At the r2SCAN+D3(BJ) level, Cu3Pt2 in R-3m ((0001) biaxial strain, ε = +2.4%) shows a volume of 13.4 Å³/atom. At the r2SCAN level, Cu3Ga4Pt in P4/mmm shows a volume of 13.9 Å³/atom. At the MS0 level, NaSbSe2 in R-3m (+1.5% biaxial strain in the (11-20) plane) shows a volume of 26.3 Å³/atom. At the SevenNet-l3i5 (machine-learned potential) level, Br6CsW in R-3m ((0001) biaxial strain, ε = +1.5%) shows a volume of 39.3 Å³/atom. According to r2SCAN, YInTe2 in Amm2 has a volume of 29.1 Å³/atom. At the PBEsol level, ordered MgTe0.75Se0.25 in P-43m shows a volume of 31.4 Å³/atom. At the rigid-ion Morse (force field) level, TiGeO4 in I-4m2 (+2% biaxial strain in the (001) plane) shows a volume of 11.0 Å³/atom. At the TM level, CdGaZr6 in Pm-3 shows a volume of 21.1 Å³/atom. According to LC-ωPBE, AgCuS6Sc2Sn2 in Cm has a volume of 21.5 Å³/atom. At the PBEsol level, Fe7Ni in Im-3m shows a volume of 11.0 Å³/atom. At the r2SCAN level, ordered CdS0.6Se0.4 in I-4m2 (uniaxially strained by +2% along [001]) shows a volume of 26.8 Å³/atom. According to LDA, AlHgSeTe3Tl in P1 has a volume of 30.8 Å³/atom. At the rev-vdW-DF2 level, NaHF in C2/m shows a volume of 13.0 Å³/atom. According to PBEsol, GaGe2Sb in I-42d (at a pressure of 6 GPa) has a volume of 23.7 Å³/atom. According to LDA, BaN2Ti in P4/nmm has a volume of 15.3 Å³/atom. According to MACE-MPA-0 (machine-learned potential), MgPb4Se2Te3 in R3m has a volume of 31.4 Å³/atom.